vdW-DF2 run on Cu2Bi2O2SSe [P4mm, #99] finished: formation energy from the elements = -0.8 eV/atom
PBEsol run on BaCaTiSe4 [P4/nbm] finished: formation energy from the elements = -1.5 eV/atom
vdW-DF3-opt1 run on TaPt5 [C2/m, #12] finished: formation energy from the elements = -0.5 eV/atom
PET-OMAD-S (machine-learned potential) run on CaMg7Se8 [F-43m, #216] finished: formation energy from the elements = -1.3 eV/atom
r2SCAN run on TaRhCoCu [F-43m, #216] finished: formation energy from the elements = -0.2 eV/atom
MACE-MPA-0 (machine-learned potential) run on Pd2AuGaSn [P3m1, #156] finished: formation energy from the elements = -0.3 eV/atom
r2SCAN+rVV10 run on Al4Te2SeS [R3m] finished: formation energy from the elements = -0.6 eV/atom
SCAN+rVV10 run on MAX-phase Ti2GaN (remark: doubtful: it includes the strain energy of another functional's geometry) finished: formation energy from the elements = -1.4 eV/atom
PBEsol run on YZrIr2Al [I-4m2] finished: formation energy from the elements = -0.8 eV/atom
MS0 run on Mg2Sn2Se3Te [Cm] (remark: doubtful: it includes the strain energy of another functional's geometry) finished: formation energy from the elements = -0.7 eV/atom
PBEsol run on Au3PS4 [I-42m, #121] finished: formation energy from the elements = 0.0 eV/atom
r2SCAN run on ordered Ba0.5Ca0.5PdAl2 [Amm2, #38] finished: formation energy from the elements = -0.6 eV/atom
PBEsol run on PtAg2 [I4/mmm] finished: formation energy from the elements = 0.0 eV/atom
PET-OMat-S (machine-learned potential) run on BaCaS2 [R-3m] finished: formation energy from the elements = -2.1 eV/atom
rev-vdW-DF2 run on Ba4SrTe5 [R-3m] (remark: doubtful: it includes the strain energy of another functional's geometry) finished: formation energy from the elements = -1.8 eV/atom
PET-MAD-S 1.6 (machine-learned potential) run on ordered Ba0.75Sr0.25Cl2 [Pm-3m, #221] finished: formation energy from the elements = -3.0 eV/atom
r2SCAN run on LiTiPdTl [F-43m, #216] finished: formation energy from the elements = -0.3 eV/atom
HSE06 run on MgLuAlO4 [Imma, #74] finished: formation energy from the elements = -3.1 eV/atom
PBEsol run on HfNiGe [P6_3mc, #186] finished: formation energy from the elements = -0.8 eV/atom
LDA run on Ti2MoS5Se [P3m1, #156] finished: formation energy from the elements = -1.2 eV/atom
PBEsol run on ZnLu2O4 [Fd-3m] finished: formation energy from the elements = -2.9 eV/atom
PET-OMat-S (machine-learned potential) run on ordered Zn0.5Cd0.5CN2 [R-3m, #166], 2/2 superlattice finished: formation energy from the elements = 0.0 eV/atom
SCAN+rVV10 run on VNi2Al [Fm-3m, #225] finished: formation energy from the elements = -0.5 eV/atom
r2SCAN run on Mg3ZnSTe3 [R3m] finished: formation energy from the elements = -1.0 eV/atom
rVV10 run on Ga5PN2Sb2 [R3m] (remark: doubtful: it includes the strain energy of another functional's geometry) finished: formation energy from the elements = 0.1 eV/atom
PBEsol run on NaAuC2 [P4/mmm, #123] finished: formation energy from the elements = 0.3 eV/atom
MACE-MPA-0+D3(BJ) (machine-learned potential) run on ordered Ga2S2Te0.5Se0.5 [Imm2, #44] finished: formation energy from the elements = -0.7 eV/atom
r2SCAN run on Na2AgSn [F-43m, #216] finished: formation energy from the elements = -0.2 eV/atom
PBEsol run on PbAlBHfSe6 [R3] finished: formation energy from the elements = -0.6 eV/atom
r2SCAN+D4 run on CsRbAgCl7 [I-4m2, #119] finished: formation energy from the elements = -1.2 eV/atom
r2SCAN+D3(BJ) run on ordered Hf0.2Ti0.8S0.6Se1.4 [P3m1, #156] finished: formation energy from the elements = -1.4 eV/atom
optB86b-vdW run on AuGeAs [P3m1, #156] finished: formation energy from the elements = 0.1 eV/atom